Calculated properties

Task: estimate the TASK result for a V_O complex with 2 N replacing 2 neighboring O, near the a-SiO₂/a-InGaZnO₄ interface (z = 1.2 Å into amorphous InGaZnO₄, with z = 0 at interface 2) (remark: one site in one model; a metastable level in HSE06; the glass itself may hold the carrier; the same calculation in HSE06 missed its lab check).
Answer: ε(-1/-2) − E_VBM, a-InGaZnO₄ 1.54 eV

Task: estimate the r2SCAN result for interstitial oxygen near the interface between amorphous Al₂O₃ and the underlying amorphous InGaZnO₄ (0.8 Å into the amorphous InGaZnO4 from interface 1, bonded to 1 O at charge +2, bonded to 1 Al + 1 Ga + 1 Zn at charge -2) (remark: one site in one model; the glass itself may hold the carrier; the same calculation in HSE06 missed its lab check).
Answer: ε(+2/+1) − E_VBM, a-InGaZnO₄ 0.27 eV